Relaxed structures from a DFT study of interstitial Au at the Lomer edge dislocation in Si (Fd-3m)

They can include metastable forms and reference structures, such as a clean host or a free molecule. Learned potentials proposed many of the starting structures, and made any amorphous part.

The defect in the dipole's cell (AuSi560, charge -3), relaxed in r2SCAN:
561
Lattice="19.118 -19.3038 -1.9265 19.1181 19.3038 1.9234 0 0 15.3992" pbc="T T T"
Si 19.206 -17.24 0.002
Si 21.22 -15.86 0
Si 17.4 -15.825 0.006
Si 15.894 -11.678 -0.001
Si 19.635 -11.732 -0.001
Si 23.476 -11.733 -0.001
Si 12.125 -11.552 0
Si 25.454 -10.37 -0.001
Si 10.191 -10.289 -0.001
Si 14.05 -10.289 -0.001
Si 17.785 -10.316 -0.001
Si 21.56 -10.341 -0.001
Si 8.278 -6.467 -0.001
Si 12.123 -6.466 -0.002
Si 15.836 -6.301 -0.001
Si 19.541 -6.192 0
Si 23.404 -6.161 -0.003
Si 27.339 -6.06 0.005
Si 10.2 -5.234 -0.002
Si 6.494 -5.019 -0.001
Si 13.905 -5.016 -0.002
Si 17.59 -4.807 -0.001
Si 21.4 -4.796 -0.002
Si 25.293 -4.726 -0.01
Si 33.32 -4.747 -0.001
Si 9.012 -1.24 -0.002
Si 11.394 -1.236 -0.001
Si 5.418 -0.76 0
Si 14.983 -0.76 -0.001
Si 1.548 -0.701 0
Si 18.83 -0.707 0.001
Si 22.679 -0.663 0.004
Si 35.927 -0.657 -0.008
Si 32.024 -0.492 0.023
Si 26.496 -0.436 0.045
Si 31.313 -6.118 0.053
Si 29.358 -4.719 0.079
Si 18.847 -18.587 1.924
Si 17.586 -14.473 1.929
Si 21.4 -14.49 1.925
Si 19.538 -13.097 1.926
Si 23.402 -13.133 1.925
Si 15.822 -12.993 1.924
Si 10.196 -9.006 1.924
Si 14.056 -9.003 1.923
Si 17.789 -8.979 1.924
Si 21.562 -8.949 1.923
Si 25.45 -8.941 1.929
Si 29.311 -8.944 1.932
Si 8.263 -7.743 1.924
Si 12.13 -7.742 1.924
Si 15.9 -7.616 1.924
Si 19.637 -7.56 1.924
Si 23.482 -7.564 1.922
Si 27.375 -7.498 1.927
Si 10.202 -3.987 1.923
Si 6.588 -3.716 1.924
Si 13.816 -3.713 1.923
Si 17.398 -3.453 1.924
Si 21.212 -3.429 1.924
Si 25.151 -3.335 1.92
Si 33.47 -3.342 1.917
Si 29.304 -3.108 1.886
Si 8.512 -2.474 1.923
Si 11.891 -2.472 1.923
Si 4.989 -2.095 1.924
Si 15.418 -2.094 1.922
Si 19.208 -2.05 1.922
Si 23.054 -2.017 1.922
Si 35.57 -2.011 1.916
Si 27.025 -1.871 1.893
Si 31.578 -1.89 1.909
Si 7.947 1.898 1.924
Si 12.446 1.9 1.924
Si 3.943 2.026 1.925
Si 16.43 2.034 1.923
Si 20.277 2.065 1.926
Si 34.539 2.12 1.933
Si 27.608 2.494 1.922
Si 30.982 2.479 1.916
Si 10.2 3.113 1.923
Si 6.05 3.344 1.924
Si 14.339 3.348 1.922
Si 18.275 3.441 1.923
Si 22.066 3.499 1.938
Si 25.676 3.729 1.927
Si 32.913 3.718 1.921
Si 29.301 4.003 1.926
Si 8.259 7.481 1.925
Si 12.127 7.481 1.925
Si 16.029 7.568 1.923
Si 19.861 7.577 1.924
Si 23.602 7.629 1.924
Si 27.375 7.752 1.924
Si 10.195 8.921 1.926
Si 14.058 8.927 1.926
Si 17.941 8.967 1.923
Si 21.713 8.991 1.923
Si 25.45 9.014 1.924
Si 23.683 13 1.922
Si 16.106 13.149 1.924
Si 19.976 13.116 1.923
Si 18.114 14.504 1.918
Si 21.93 14.493 1.922
Si 24.032 2.151 1.958
Si 19.198 -17.244 3.848
Si 21.216 -15.864 3.847
Si 17.389 -15.836 3.848
Si 15.893 -11.678 3.849
Si 19.637 -11.729 3.849
Si 12.127 -11.549 3.849
Si 10.193 -10.287 3.849
Si 14.052 -10.287 3.849
Si 17.784 -10.316 3.849
Si 21.562 -10.339 3.849
Si 8.277 -6.467 3.849
Si 12.123 -6.466 3.848
Si 15.837 -6.301 3.849
Si 19.542 -6.193 3.849
Si 23.403 -6.165 3.848
Si 27.35 -6.037 3.842
Si 31.27 -6.044 3.839
Si 10.199 -5.234 3.848
Si 6.492 -5.018 3.849
Si 13.906 -5.016 3.848
Si 17.593 -4.808 3.849
Si 21.404 -4.799 3.848
Si 25.293 -4.733 3.845
Si 33.328 -4.737 3.844
Si 29.309 -4.563 3.832
Si 9.011 -1.24 3.848
Si 11.395 -1.236 3.848
Si 5.413 -0.761 3.849
Si 14.99 -0.762 3.848
Si 1.539 -0.704 3.849
Si 18.847 -0.711 3.849
Si 35.901 -0.662 3.845
Si 26.644 -0.545 3.841
Si 31.953 -0.543 3.841
Si 7.55 0.547 3.848
Si 12.854 0.554 3.847
Si 3.604 0.671 3.849
Si 16.789 0.685 3.846
Si 20.65 0.72 3.847
Si 24.501 0.779 3.849
Si 34.093 0.772 3.845
Si 28.103 1.247 3.843
Si 30.489 1.246 3.844
Si 10.195 4.575 3.849
Si 6.175 4.742 3.85
Si 14.21 4.744 3.848
Si 18.096 4.809 3.849
Si 33.01 5.023 3.846
Si 12.156 6.04 3.85
Si 16.103 6.171 3.849
Si 23.664 6.316 3.85
Si 31.229 6.477 3.849
Si 21.719 10.328 3.848
Si 25.455 10.301 3.847
Si 17.946 10.358 3.847
Si 16.029 11.74 3.848
Si 19.874 11.748 3.848
Si 23.611 11.687 3.847
Si 22.119 15.85 3.848
Si 18.29 15.874 3.846
Si 20.309 17.256 3.847
Si 23.475 -11.733 3.851
Si 25.452 -10.37 3.852
Si 22.708 -0.675 3.85
Si 21.893 4.841 3.86
Si 25.595 5.031 3.851
Si 29.306 5.246 3.852
Si 8.236 6.037 3.85
Si 19.948 6.216 3.853
Si 27.382 6.478 3.85
Si 14.075 10.333 3.871
Si 12.161 11.752 3.883
Si 18.846 -18.588 5.773
Si 17.586 -14.474 5.768
Si 21.398 -14.493 5.772
Si 19.537 -13.098 5.77
Si 23.399 -13.138 5.772
Si 15.821 -12.993 5.774
Si 10.196 -9.006 5.774
Si 14.055 -9.003 5.774
Si 17.789 -8.979 5.774
Si 21.562 -8.95 5.774
Si 25.453 -8.929 5.774
Si 29.308 -8.924 5.772
Si 8.262 -7.742 5.774
Si 12.129 -7.742 5.774
Si 15.9 -7.615 5.774
Si 19.637 -7.56 5.774
Si 23.48 -7.564 5.774
Si 27.38 -7.476 5.773
Si 10.202 -3.987 5.773
Si 6.587 -3.716 5.773
Si 13.817 -3.713 5.773
Si 17.402 -3.453 5.774
Si 21.219 -3.43 5.774
Si 25.162 -3.339 5.774
Si 33.453 -3.34 5.773
Si 29.305 -3.112 5.774
Si 8.512 -2.474 5.772
Si 11.891 -2.472 5.773
Si 4.987 -2.095 5.774
Si 15.42 -2.095 5.773
Si 19.214 -2.051 5.773
Si 23.065 -2.023 5.774
Si 35.562 -2.015 5.772
Si 27.053 -1.887 5.774
Si 31.558 -1.89 5.773
Si 7.945 1.896 5.773
Si 12.449 1.898 5.772
Si 3.94 2.024 5.774
Si 16.437 2.03 5.771
Si 20.288 2.058 5.772
Si 24.076 2.109 5.773
Si 34.518 2.104 5.772
Si 27.609 2.479 5.773
Si 30.99 2.476 5.773
Si 10.2 3.11 5.772
Si 6.047 3.341 5.773
Si 14.343 3.345 5.771
Si 18.284 3.436 5.77
Si 22.093 3.47 5.772
Si 25.685 3.723 5.773
Si 32.914 3.721 5.773
Si 29.301 3.992 5.773
Si 8.256 7.478 5.779
Si 12.126 7.48 5.776
Si 16.035 7.559 5.781
Si 19.857 7.584 5.772
Si 23.604 7.632 5.773
Si 27.376 7.756 5.773
Si 10.19 8.92 5.78
Si 14.066 8.914 5.788
Si 17.938 8.97 5.773
Si 21.713 8.992 5.773
Si 25.45 9.017 5.773
Si 23.68 13.001 5.772
Si 16.102 13.141 5.773
Si 19.97 13.116 5.773
Si 18.105 14.504 5.771
Si 21.925 14.493 5.773
Si 19.204 -17.241 7.695
Si 21.219 -15.862 7.696
Si 17.399 -15.826 7.691
Si 15.893 -11.679 7.699
Si 19.634 -11.733 7.698
Si 23.474 -11.735 7.695
Si 12.125 -11.552 7.698
Si 25.451 -10.372 7.693
Si 10.191 -10.289 7.698
Si 14.05 -10.29 7.698
Si 17.784 -10.317 7.699
Si 21.56 -10.342 7.698
Si 8.277 -6.467 7.699
Si 12.123 -6.466 7.699
Si 15.837 -6.301 7.699
Si 19.542 -6.193 7.699
Si 23.403 -6.165 7.7
Si 27.35 -6.037 7.706
Si 31.269 -6.045 7.706
Si 10.199 -5.234 7.698
Si 6.492 -5.018 7.698
Si 13.906 -5.016 7.698
Si 17.593 -4.808 7.699
Si 21.404 -4.798 7.7
Si 25.293 -4.733 7.703
Si 33.328 -4.737 7.701
Si 29.308 -4.563 7.716
Si 9.011 -1.24 7.697
Si 11.395 -1.236 7.698
Si 5.413 -0.762 7.699
Si 14.99 -0.762 7.697
Si 1.538 -0.705 7.7
Si 18.847 -0.711 7.698
Si 22.708 -0.675 7.699
Si 35.9 -0.662 7.699
Si 26.644 -0.546 7.707
Si 31.952 -0.543 7.704
Si 7.55 0.546 7.698
Si 12.854 0.554 7.697
Si 3.604 0.671 7.699
Si 16.79 0.684 7.696
Si 20.65 0.72 7.698
Si 24.501 0.779 7.697
Si 34.093 0.772 7.697
Si 28.103 1.247 7.703
Si 30.489 1.246 7.703
Si 10.194 4.572 7.697
Si 6.172 4.737 7.698
Si 14.212 4.74 7.696
Si 18.103 4.801 7.695
Si 21.895 4.84 7.685
Si 25.596 5.031 7.695
Si 33.01 5.022 7.699
Si 29.306 5.246 7.694
Si 8.232 6.03 7.698
Si 12.155 6.035 7.697
Si 16.113 6.156 7.696
Si 19.95 6.214 7.691
Si 23.665 6.316 7.695
Si 27.382 6.478 7.695
Si 31.23 6.477 7.695
Si 21.717 10.328 7.697
Si 25.454 10.301 7.698
Si 14.05 10.37 7.698
Si 17.943 10.357 7.699
Si 16.027 11.741 7.699
Si 19.871 11.748 7.698
Si 23.609 11.687 7.697
Si 12.126 11.828 7.698
Si 22.116 15.849 7.698
Si 18.286 15.873 7.698
Si 20.305 17.255 7.698
Si 18.857 -18.584 9.619
Si 17.584 -14.477 9.622
Si 21.399 -14.492 9.622
Si 19.536 -13.1 9.623
Si 23.401 -13.135 9.622
Si 15.821 -12.993 9.625
Si 10.196 -9.008 9.623
Si 14.055 -9.004 9.623
Si 17.789 -8.979 9.624
Si 21.562 -8.95 9.624
Si 25.45 -8.941 9.617
Si 29.31 -8.944 9.612
Si 8.262 -7.744 9.623
Si 12.129 -7.743 9.623
Si 15.899 -7.616 9.623
Si 19.637 -7.56 9.624
Si 23.481 -7.565 9.625
Si 27.375 -7.499 9.619
Si 10.202 -3.987 9.623
Si 6.588 -3.716 9.623
Si 13.816 -3.713 9.623
Si 17.398 -3.453 9.624
Si 21.213 -3.429 9.625
Si 25.151 -3.335 9.629
Si 33.469 -3.343 9.628
Si 8.512 -2.474 9.622
Si 11.891 -2.472 9.623
Si 4.989 -2.095 9.624
Si 15.418 -2.094 9.623
Si 19.208 -2.05 9.624
Si 23.054 -2.018 9.627
Si 35.569 -2.011 9.628
Si 31.578 -1.89 9.637
Si 7.946 1.897 9.623
Si 12.446 1.899 9.622
Si 3.942 2.025 9.624
Si 16.431 2.032 9.62
Si 20.28 2.062 9.621
Si 34.538 2.119 9.611
Si 24.033 2.15 9.589
Si 27.608 2.494 9.623
Si 30.982 2.479 9.631
Si 10.2 3.111 9.622
Si 6.048 3.341 9.623
Si 14.34 3.346 9.622
Si 18.278 3.437 9.622
Si 22.067 3.498 9.607
Si 25.677 3.729 9.619
Si 32.913 3.718 9.625
Si 29.301 4.003 9.619
Si 8.255 7.477 9.618
Si 12.126 7.48 9.619
Si 16.036 7.559 9.612
Si 19.863 7.575 9.62
Si 23.603 7.629 9.621
Si 27.375 7.752 9.622
Si 10.189 8.919 9.617
Si 14.066 8.913 9.607
Si 17.942 8.964 9.621
Si 21.714 8.99 9.621
Si 25.45 9.014 9.621
Si 23.68 13.001 9.622
Si 16.102 13.142 9.624
Si 19.97 13.116 9.623
Si 18.105 14.503 9.625
Si 21.925 14.493 9.623
Si 29.304 -3.108 9.662
Si 27.026 -1.872 9.654
Si 19.202 -17.243 11.548
Si 21.218 -15.863 11.548
Si 17.395 -15.831 11.548
Si 15.894 -11.678 11.549
Si 19.635 -11.733 11.548
Si 23.476 -11.733 11.547
Si 12.125 -11.552 11.549
Si 25.454 -10.37 11.547
Si 10.191 -10.289 11.548
Si 14.05 -10.289 11.548
Si 17.785 -10.316 11.549
Si 21.56 -10.341 11.548
Si 8.278 -6.468 11.548
Si 12.123 -6.467 11.548
Si 15.836 -6.302 11.548
Si 19.541 -6.192 11.549
Si 27.339 -6.061 11.543
Si 31.313 -6.12 11.491
Si 10.2 -5.235 11.548
Si 6.494 -5.019 11.548
Si 13.905 -5.016 11.548
Si 17.59 -4.808 11.549
Si 29.359 -4.72 11.467
Si 33.32 -4.748 11.545
Si 9.012 -1.24 11.547
Si 11.394 -1.236 11.548
Si 5.418 -0.761 11.549
Si 14.983 -0.761 11.547
Si 1.548 -0.702 11.548
Si 18.831 -0.707 11.547
Si 22.68 -0.664 11.546
Si 32.024 -0.492 11.522
Si 26.497 -0.436 11.504
Si 7.552 0.547 11.548
Si 12.85 0.555 11.547
Si 3.609 0.672 11.549
Si 16.779 0.687 11.546
Si 20.63 0.724 11.548
Si 24.425 0.844 11.504
Si 34.132 0.794 11.531
Si 28.082 1.247 11.546
Si 10.195 4.575 11.546
Si 6.175 4.741 11.548
Si 14.21 4.744 11.546
Si 18.095 4.809 11.545
Si 21.896 4.836 11.545
Si 25.592 5.029 11.546
Si 33.009 5.022 11.549
Si 29.304 5.246 11.547
Si 8.236 6.037 11.546
Si 12.155 6.04 11.545
Si 16.102 6.171 11.545
Si 19.95 6.212 11.546
Si 23.663 6.316 11.546
Si 27.379 6.476 11.547
Si 31.228 6.476 11.547
Si 14.075 10.332 11.525
Si 21.719 10.326 11.546
Si 25.455 10.299 11.547
Si 17.947 10.356 11.547
Si 16.03 11.738 11.548
Si 19.874 11.746 11.547
Si 23.611 11.686 11.546
Si 12.161 11.751 11.514
Si 22.118 15.85 11.548
Si 20.308 17.256 11.548
Si 23.404 -6.161 11.551
Si 21.4 -4.796 11.551
Si 25.292 -4.727 11.558
Si 35.927 -0.657 11.551
Si 30.479 1.232 11.55
Si 18.29 15.874 11.551
Si 18.857 -18.583 13.478
Si 17.584 -14.476 13.474
Si 21.399 -14.492 13.473
Si 19.536 -13.1 13.473
Si 23.401 -13.134 13.473
Si 15.821 -12.993 13.473
Si 10.196 -9.007 13.473
Si 14.055 -9.004 13.473
Si 17.789 -8.979 13.474
Si 21.561 -8.95 13.473
Si 25.452 -8.936 13.473
Si 29.317 -8.938 13.472
Si 8.262 -7.744 13.473
Si 12.129 -7.743 13.473
Si 15.899 -7.616 13.473
Si 19.637 -7.56 13.474
Si 23.48 -7.565 13.473
Si 27.381 -7.496 13.473
Si 10.203 -3.988 13.473
Si 30.327 -3.943 13.472
Si 6.594 -3.717 13.473
Si 13.812 -3.714 13.473
Si 17.386 -3.453 13.473
Si 21.185 -3.423 13.474
Si 25.095 -3.318 13.474
Si 33.496 -3.345 13.472
Si 8.515 -2.474 13.472
Si 11.889 -2.472 13.473
Si 4.999 -2.094 13.474
Si 15.41 -2.093 13.472
Si 19.189 -2.046 13.473
Si 23.02 -2.016 13.474
Si 35.613 -2.014 13.472
Au 29.151 -1.859 13.474
Si 31.735 -1.797 13.472
Si 26.75 -1.65 13.474
Si 7.947 1.898 13.473
Si 12.445 1.901 13.472
Si 3.943 2.026 13.474
Si 16.429 2.034 13.471
Si 20.275 2.067 13.473
Si 24.048 2.134 13.473
Si 34.53 2.113 13.471
Si 27.606 2.49 13.473
Si 30.978 2.473 13.473
Si 10.2 3.113 13.472
Si 6.049 3.344 13.473
Si 14.339 3.348 13.471
Si 18.274 3.443 13.472
Si 22.076 3.486 13.472
Si 25.677 3.727 13.473
Si 32.908 3.714 13.472
Si 29.299 4 13.473
Si 8.259 7.48 13.473
Si 12.127 7.481 13.471
Si 16.029 7.568 13.471
Si 19.86 7.578 13.472
Si 23.602 7.63 13.472
Si 27.374 7.752 13.472
Si 10.195 8.921 13.471
Si 14.058 8.926 13.47
Si 17.94 8.967 13.473
Si 21.713 8.991 13.472
Si 25.449 9.014 13.472
Si 23.683 12.999 13.471
Si 16.106 13.148 13.472
Si 19.976 13.115 13.472
Si 18.114 14.504 13.478
Si 21.93 14.493 13.473
Si 7.553 0.548 15.398
Si 12.85 0.556 15.397
Si 3.61 0.673 15.4
Si 16.779 0.689 15.397
Si 20.629 0.725 15.397
Si 24.423 0.845 15.442
Si 34.132 0.794 15.412
Si 28.082 1.247 15.399
Si 30.479 1.232 15.396
Si 10.195 4.575 15.398
Si 6.175 4.742 15.399
Si 14.21 4.745 15.397
Si 18.095 4.81 15.398
Si 21.896 4.836 15.4
Si 25.592 5.029 15.399
Si 33.009 5.022 15.395
Si 29.304 5.246 15.398
Si 8.236 6.037 15.398
Si 12.155 6.041 15.397
Si 16.103 6.171 15.397
Si 19.95 6.213 15.397
Si 23.663 6.316 15.398
Si 27.379 6.476 15.398
Si 31.228 6.476 15.397
Si 21.718 10.327 15.397
Si 25.454 10.299 15.397
Si 14.055 10.359 15.398
Si 17.943 10.358 15.398
Si 16.027 11.744 15.398
Si 19.873 11.748 15.397
Si 23.61 11.686 15.397
Si 12.137 11.804 15.398
Si 22.135 15.85 15.398
Si 18.327 15.879 15.398
Si 20.33 17.255 15.397
